Simulation summary

Within PET-OMAD-S (machine-learned potential), the (10-10) surface of Ti4Ir3 (P63/m) (12.9 Å film) is found to have a surface formation energy of 2.51 J m-2. The (11-20) surface of CuZnTe2 (P3m1) (8.3 Å film) was studied in SevenNet-0 (machine-learned potential), where its surface formation energy equals 0.22 J m-2.